Simulation summary

With DFT-PBEsol, we obtain for monoclinic SnGe2S6 [C2/c] an energy of formation of -0.31 eV/atom. With DFT-r2SCAN, we obtain for rhombohedral AlV3Nb2 [R-3m] an energy of formation of -0.16 eV/atom.